Computed values

PBEsol predicts that ZrO2 (polar orthorhombic Pca2₁) doped with Y on 6.25% of the cation sublattice and charge-balanced by vacancies on 1.56% of O sites ((001) thin film, in-plane biaxial strain 0%, one Zr30Y2O63 quasirandom supercell, homogeneous ferroelectric switching along the Pbcm path in which O²⁻ penetrates the cation planes) (remark: the same calculation in r2SCAN+rVV10 missed its lab check; real films switch at far lower fields) has an intrinsic coercive field from the path's steepest slope (forward) of 15.6 MV/cm and an intrinsic coercive field from the path's steepest slope (backward) of 15.0 MV/cm. transition-state theory on r²SCAN+rVV10 predicts that the reaction N-H* + SiH2I2 → N-SiH2I* + HI on amorphous Si3N4 with 4.3 NH2 and 4.3 NH per nm² (1.16 nm² cell, gas at 10 Pa) (remark: not checked against measurements; its edge-sharing tetrahedra may be unusually reactive; one patch of a glass that a learned potential made; the adsorbed by-product has given its proton to another atom; the slab has a lower form) has a Arrhenius activation energy of desorption of the gaseous product (250 °C) of 1.06 eV, a log10 of the prefactor of desorption of the gaseous product in s⁻¹ (250 °C) of 16.1 and a log10 of the rate constant of desorption of the gaseous product in s⁻¹ (250 °C) of 5.9. HSE06-D3(BJ)//r²SCAN+rVV10 gives the reaction O-SiH(NMe2)2* → O-SiH(NMeCH2)* + HNMe2 (hydrogen transfer between ligands; following O-H* + SiH(NMe2)3 → O-SiH(NMe2)2* + HNMe2; the grafted Si is bonded to one O of the surface) on hydroxylated α-cristobalite SiO2(101) with 4.9 single silanols per nm² (1.63 nm² supercell) (remark: not checked against measurements; a lower path may exist; other bonds change too) a reverse barrier (from the adsorbed products) of 1.18 eV. a mean-field microkinetic model on RPBE//rev-vdW-DF2 (worse than guessing on published processes) predicts that NiSi growth by thermal ALD (Ni(C3H5)(C5H5) → Si2H6) on NiSi(111) with mixed Ni/Si termination (doses: 10 Pa for 2 s then 100 Pa for 10 s, with 5 s purges) (remark: this model missed its lab check; the model has no sink for the precursor's carbon, so any that stays limits growth; no growth of NiSi, with solid C favoured; that may be false, as this functional puts deposition too far uphill) has a net Ni growth per cycle (400 °C) of 0.00 atoms/nm² and a net Si growth per cycle (400 °C) of 0.00 atoms/nm². r²SCAN predicts that an O atom (bonded to 2 In and 2 Zn; 3.03 Å from the defect) at interstitial H (charge +1; as a hydroxyl; nearest metals Ga at 2.4 Å, In at 2.7 Å, Ga at 2.8 Å, In at 2.8 Å and In at 2.8 Å) in amorphous oxide with a metal composition of In:Ga:Zn = 4:2:3 (remark: not checked against measurements; a learned potential made the glass; without the cell's charged background, about 0.2 eV higher per unit of positive charge; with the core hole its sign may differ) has an initial-state O 1s binding-energy shift (relative to its element's mean in the defect-free film) of 0.26 eV and an initial-state O 1s binding-energy shift (relative to the same atom without the defect) of 0.19 eV. r²SCAN+rVV10 gives aniline adsorbed on bare RuAl(110) (coverage 1.00 per nm², intact) a shortest bond from adsorbate C to surface Ru of 2.19 Å, a shortest bond from adsorbate N to surface Ru of 2.25 Å, a largest change in C-C bond length on adsorption of 0.075 Å, a largest change in C-N bond length on adsorption of 0.035 Å and a largest change in C-H bond length on adsorption of 0.016 Å. B2GP-PLYP-D3(BJ)//ωB97X-D3(BJ) gives the gas-phase dissociation TaF5(OMe2) → TaF4(OMe2) + F (remark: not checked against measurements) a bond dissociation energy at 0 K of 6.36 eV. RPBE gives the Cl-for-Si substitution at the CoSi2(111)/3C-SiC(111) coincidence-lattice interface with Si/Si terminations (interfacial solute density of one atom per 1.10 nm², 9:13 surface cells in coincidence at 13.9°, SiC side strained by 1.5% and 1.5%) (remark: the same calculation in r2SCAN missed its lab check; an idealized interface, with no sites tried inside the SiC) a Rice-Wang change in the work of separation per solute atom (negative if embrittling) (solute on the CoSi2 fracture surface) of -1.94 eV.